Simulation summary

| formula | symmetry | system | functional | remark | result |
|---|---|---|---|---|---|
| clean Si(001)-(2×1) | - | reaction Ga (adatom) + Si (top layer) → Ga (top layer) + Si (adatom) (incorporation of an adatom), 2.36 nm² cell | r2SCAN+rVV10 | - | average distance from the Ga adatom to its bonded host neighbors 2.60 Å; average distance from the top-layer Ga atom to its bonded host neighbors 2.38 Å |
| clean W(110) | - | C atom (in CH3O2S; bonded to 3 H and S) of reacted MeSO3H (split into CH3O2S (on W) and OH (on W)), coverage 0.88 per nm² | r2SCAN on r2SCAN+rVV10 geometries | other products may be lower | ground-state QTAIM charge of C -0.20 e; Bader charge of C with the core hole (hole charge included) -1.16 e; increase in the adsorbate's Bader electron population with the core hole (an overestimate of the charge transfer) 0.66 |
| gas-phase dissociative electron attachment e⁻ + AlMe2(CH2Ph) → AlMe2⁻ + CH2Ph | - | - | PBE0-D3(BJ)//ωB97X-D3(BJ) | not checked against measurements | reaction threshold energy from thermochemistry at 0 K 2.11 eV |
| H_i defect in amorphous In-Ga-Zn oxide, cation ratio In:Ga:Zn = 3:1:2 | - | charge -1, with H bonded to Zn at 1.65 Å, Zn at 1.75 Å, In at 2.28 Å, and 2.49 Å from the nearest O | r2SCAN meta-GGA | a learned potential made the glass; this method's wavenumbers just missed their lab check | top harmonic frequency among the H vibrations 1653 cm⁻¹; Q$_{B}$(H) -0.46 e |
| interstitially incorporated Cu in amorphous Zr$_{2}$Al$_{2}$O$_{7}$ | - | charge +1, mean over cells | DD-PBE0 on r2SCAN geometries | not checked against measurements; a learned potential made the glass | effective migration barrier over 10 Å, measured from the lowest site 1.39 eV |
| InGaZnO$_{4}$ quenched into the amorphous state at 270 K ps⁻¹ | - | Ga atom (neighbours O at 1.87, 1.88 and 1.91 Å; H at 1.52 Å; nearest metal Ga at 2.89 Å; 1.52 Å from the defect) at interstitial H (charge -1; as H on metal; nearest metals Ga at 1.5 Å, Zn at 2.5 Å, In at 2.6 Å, Zn at 2.9 Å and In at 3.3 Å) | LAK on r2SCAN geometries | such values missed their lab check; a learned potential made the glass; usually not the lowest form at this charge | NQCC C_Q for Ga-71 -35.8 MHz; EFG asymmetry parameter η 0.54 |
| H-terminated Si(110) | - | neutral Pb atom on Si's site, 1.25 nm² cell | RPBE//r2SCAN+rVV10 | r2SCAN+rVV10 missed its lab check | segregation energy from the sixth atomic layer to the top atomic layer, negative if favourable 0.06 eV; E$_{seg}$ (layer 6 → layer 2), negative if favorable -0.16 eV; ΔE$_{seg}$(L6→L3), negative for favourable segregation -0.04 eV; E$_{seg}$, 6th → 4th layer (negative if favorable) -0.02 eV |
| isolated Ir(ads) on biaxially strained Mo(110) (ε = −1.5%, compressive) | - | - | r2SCAN+rVV10 | this method missed its lab check on metal adatoms | ΔE$_{ads}$ from the free atom (negative = exothermic) -7.414 eV |
| gas-phase reaction W(NtBu)2H(NMe2) → W(NtBu)2 + HNMe2 | - | - | transition-state theory on r2SCAN-D4//PBE0-D3(BJ) | not checked against measurements; the saddle lies below the separated products | base-10 logarithm of the high-pressure limiting rate constant (in s⁻¹) at 200 °C -19.0; base-10 logarithm of the high-pressure limiting rate constant (in s⁻¹) at 300 °C -12.4; base-10 logarithm of the high-pressure limiting rate constant (in s⁻¹) at 400 °C -7.8 |
| gas-phase ion-pair formation e⁻ + GeMe(NMe2) → GeMe⁺ + NMe2⁻ + e⁻ | - | - | CCSD(T)//ωB97X-D3(BJ) | not checked against measurements | reaction threshold energy from thermochemistry at 0 K 9.89 eV |
| α-cristobalite SiO$_{2}$ (101) with silanol number α$_{OH}$ = 4.9 nm⁻² (single silanols) | - | N atom (in C6H16HfN2; bonded to 2 C and Hf; one of 2 alike) of the adsorbed product of the step O-Hf(NEtMe)3* + H → O-Hf(NEtMe)2* + HNEtMe (earlier: Hf(NEtMe)4 binds at O-H and loses NEtMe as HNEtMe), coverage 0.61 per nm² | HSE06 ΔSCF on r2SCAN+rVV10 geometries | not checked against measurements; the product may have lower forms | ΔBE(N 1s) relative to N bonded to 2 C and 1 Hf in Hf(NEtMe)4(g) 0.04 eV |
| amorphous In-Zn-O with In:Zn = 1:3 | - | O atom (bonded to 2 In and 2 Zn; 3.44 Å from the defect) at an O vacancy (charge +2; the missing O was bonded to 1 In and 3 Zn; nearest metals Zn at 2.0 Å, Zn at 2.3 Å, In at 2.6 Å, Zn at 2.7 Å and Zn at 3.3 Å) | LAK on r2SCAN geometries | such values missed their lab check; a learned potential made the glass | NQCC C_Q for ¹⁷O -1.75 MHz |
| N$_{2}$H$_{4}$ on Rh(111) with 4.0 preadsorbed Cl atoms per nm² | - | 1.01 nm² cell | rev-vdW-DF2 | this method missed its lab check on clean surfaces | adsorption energy E$_{ads}$ (negative = bound) -1.63 eV; E$_{ads}$ − E$_{ads}$(clean surface), positive if weaker -0.07 eV |
| beta-Ga2O3 | C2/m | interstitial N, net spin 1 μB at charge +4 and 0 μB at charge +3 | r2SCAN meta-GGA | the same atoms are lower as another defect; one charge would lose its carrier to a band; the host also self-traps holes; such barriers missed their lab check, and real ones can be far lower | classical hole trapping barrier from configuration-coordinate potential energy curves, defect charge +3 before capture 0.71 eV |
| a single Mn adatom on bare AlN(10-10) | - | unreacted with the surface | DFT (PBEsol) | the same calculation in r2SCAN+rVV10 missed its lab check | atomic binding energy to the surface, referenced to the atom in vacuum (positive if bound) 2.35 eV |
| amorphous In-Zn-O with In:Zn = 1:5 | - | O atom (neighbours Zn at 1.93 Å (which has 4 O), Zn at 1.95 Å (3 O), In at 2.01 Å (5 O); 2.89 Å from the defect) at an O vacancy holding one H (charge +1; as H on metal; the missing O was bonded to 4 Zn; nearest metals Zn at 1.8 Å, Zn at 1.8 Å, Zn at 2.4 Å, Zn at 2.9 Å and Zn at 3.1 Å) | r2SCAN meta-GGA | such values missed their lab check; a learned potential made the glass; the sign means little, as η is near 1 | NQCC C_Q for ¹⁷O 4.04 MHz; EFG asymmetry parameter η 0.95 |
| unsupported (010) nanosheet comprising 5 cationic layers of orthorhombic Pca21-HfO$_{2}$ | - | polar axis c, bare | one-shot HSE06 on r2SCAN+rVV10 orbitals and geometries | this method missed its lab check; it may have no barrier to the lower form; only metastable; the k-mesh can miss a band edge | bulk-referenced IP of the surface with the higher vacuum energy 8.59 eV; ionization energy from the bulk VBM at the surface with the lower vacuum level 8.53 eV |
| the reaction cyclo[C(CHCH2)CHCHCHCH]* → cyclo[C(CHCH)CHCHCHCH]* + H* on Ir(111) | - | - | optB88-vdW//rev-vdW-DF2 | the same calculation in rev-vdW-DF2 missed its lab check | forward activation barrier from the adsorbed reactant 0.82 eV |
| Ge-doped m-Hf$_{0.5}$Zr$_{0.5}$O$_{2}$ (P21/c), 18.8 cat% Ge | - | stress-free, one quasi-random Hf13Zr13Ge6O64 cell | r2SCAN+rVV10 | the monoclinic phase is strongly distorted | effective coordination number of oxygen 2.9; mean bond length at O sites 2.049 Å |
| CaSi$_{2}$ | R$\bar{3}$m | off-center O_Si, the 6c Si site whose nearest neighbor is Si at 2.43 Å | r2SCAN meta-GGA | not checked against measurements | defect formation energy relative to the lowest-energy O site at the Ca-rich limit where a native defect becomes spontaneous 2.06 eV; defect formation energy relative to the lowest-energy O site at the Si-rich limit where a native defect becomes spontaneous 3.47 eV; ΔE$_{f}$ relative to the most stable O site (midpoint chemical potentials) 2.77 eV |
| gaseous Ta(NtBu)H2⁺ | - | cation of: (tert-butylimido)dihydridotantalum | ωB97M-V//ωB97X-D3(BJ) | - | multiplicity of the electronic ground state 1 |
| the reaction Ru(C2H5)Cp(CO)2* + H* → Ru(C2H5)(CO)2* + CpH* on Ru(0001) precovered with 7.5 H per nm² | - | 1.59 nm² cell | rev-vdW-DF2 | this method missed its lab check on clean surfaces' barriers; a lower path, on which other bonds change too, may exist; DFT didn't follow the whole path | activation barrier with respect to the separately adsorbed reactants 1.60 eV |
| gas-phase dissociation SiH2(OMe)2⁺ → SiH(OMe)2 + H⁺ | - | - | ωB97M-V//ωB97X-D3(BJ) | not checked against measurements | ΔE$_{diss}$(0 K) 7.61 eV |
| clean Cu(111) | - | reaction Ta(NMe2)5 → C10H29N5Ta* + H* (by C-H scission; Ta(NMe2)5 = pentakis(dimethylamido)tantalum) at a full inhibitor layer of butanethiol (bound by BuSH → C4H9S* + ½ H2; 6.1 per nm²), 1.48 nm² cell | optB88-vdW//r2SCAN+rVV10 | not checked against measurements; a surface atom is drawn up, over an unknown barrier; from a constrained structure, not a true saddle | ΔE‡ relative to the separated reactants 4.14 eV; activation barrier from the adsorbed state 4.88 eV; increase in TS energy caused by the inhibitor, relative to the uninhibited surface, each at its best site 4.73 eV |